First-principles data

## Ca2BiAsO6 (Cmc2_1), zirconium-for-bismuth substitution (Zr_{Bi}), 1 in 4
r²SCAN results
net spin moment of the cell: 1 μB
largest spin moment on one atom: 0.254 μB